Simulation summary

| Crystal | Symmetry | System | Functional | Remark | Si-29 contact hyperfine constant [MHz] | Axial spin-dipolar term b of the ²⁹Si A-tensor (A∥ = a_iso + 2b) [MHz] |
|---|---|---|---|---|---|---|
| diamond cubic Si | Fd-3m | Cl on Si's site, charge +2, spin 1/2, about C2v symmetry, nucleus: Si with 4 Si at 2.35 to 2.36 Å, 5.68 Å from the atom with the most spin, mean of 4 alike | DD-PBE0 on HSE06 geometries | the isotropic part lacks core polarization | -12.7 | -1.02 |